{"compound": "MgAg2AsS4", "space_group": "I-4, no. 82", "system": "Cd on the Ag site (site 2 of 2), 1 in 8", "method": "PET-OMat-S (machine-learned potential)", "substitution energy [eV]": -0.98}